Calculated properties

crystal, case, functional, remark, result
Al-doped zinc-blende Ga₀.₇₅Sc₀.₂₅N (33.3% of cations replaced), "fully relaxed Ga₂₀Al₁₆Sc₁₂N₄₈ supercell, one special quasi-random structure", HSE06 on r²SCAN+rVV10 geometries, not checked against measurements, total energy relative to the wurtzite structure 69.2 meV per formula unit
amorphous SiO₂ bearing 4.1 OH groups per square nanometer, "O atom (in C5H13O2Si; bonded to C and Si; accepting an H bond from O; one of 2 alike) of the adsorbed product of the step O-H* + Si(nPr)(OMe)3 → O-Si(nPr)(OMe)2* + MeOH, surface coverage 0.69 nm⁻²", HSE06 ΔSCF on r²SCAN+rVV10 geometries, "its lab check passed, but had no case like this; one small patch, and a learned potential made the glass; the surface is metastable, as it has a lower form; the product may have lower forms", "O 1s binding energy (referenced to the vacuum level of the adsorbate-free surface, calibrated to one measured line) 538.54 eV; ΔBE(O 1s) vs. the substrate peak 0.37 eV"